{"formula": "rhombohedral Zr4O", "sg": "R-3", "xc": "r²SCAN", "elongation of the equilibrium crystal habit": 1.03, "degree of flatness of the equilibrium particle shape": 1, "proportion of the equilibrium particle surface occupied by the dominant facet type [%]": 32, "mean specific surface energy of the Wulff polyhedron [J/m2]": 1.85, "energy of formation for a particle 5 nanometres in size [eV atom⁻¹]": -0.941, "Wadell sphericity of the Wulff polyhedron": 0.95}
{"formula": "orthorhombic ZrBa2O3", "sg": "Immm", "xc": "r2SCAN+rVV10", "ΔE_f [eV atom⁻¹]": -2.94}
{"formula": "monoclinic tricalcium tellurate (Ca3TeO6)", "sg": "P2_1/c", "xc": "r2SCAN+rVV10", "mean atomic volume [Å3/atom]": 12.8}
{"formula": "tetragonal Au2Gd", "sg": "I4/mmm", "xc": "r²SCAN", "mean E_vac for a set of vacancies [eV]": 1.22}
{"formula": "triclinic Ga15Cu16SbTe16S16", "sg": "P1", "xc": "r2SCANh", "calculated energy band gap [eV]": 1.56}
{"formula": "Hf3ZrO", "sg": "R-3", "xc": "r²SCAN", "mean atomic volume [Å3/atom]": 18.5}
{"formula": "rhombohedral GaLaTe2", "sg": "R-3m", "xc": "HSE06+D3", "ΔE_f [eV atom⁻¹]": -1.15}
{"formula": "tetragonal Pd5DyGe", "sg": "P4/mmm", "xc": "r²SCAN", "ΔE_f [eV atom⁻¹]": -0.78}
{"formula": "Bi4As2S3", "sg": "P-3m1", "xc": "r²SCAN", "splitting between the lowest and next conduction bands at the conduction band minimum [eV]": 0.64, "smallest energy separation to the next band among states near the valence band maximum [eV]": 0.06, "effective hole mass m_h* along the direction of smallest mass [mₑ]": 0.33, "highest hole effective mass in any crystal direction [mₑ]": 0.84, "depth of the highest opposite-spin valence state below the valence band maximum [eV]": 0.00, "splitting between the top two valence bands at the VBM [eV]": 0.30}
{"formula": "tetragonal FeV2B2", "sg": "P4/mbm", "xc": "r²SCAN", "ΔE for the lowest-energy site swap of two unlike atoms [eV]": 1.26}
{"formula": "monoclinic RuZnO4", "sg": "P2/c", "case": "B interstitial", "xc": "r²SCAN", "excess volume of the cell with one added B atom over the pristine cell [Å³]": 8.7, "change in total magnetic moment of the cell on adding one B atom [μB]": 1.06}
{"formula": "monoclinic trizinc diarsenate (Zn3(AsO4)2)", "sg": "P2_1/c", "xc": "HSE06", "calculated E_g (direct) [eV]": 4.54, "calculated band gap including spin-orbit coupling [eV]": 4.38}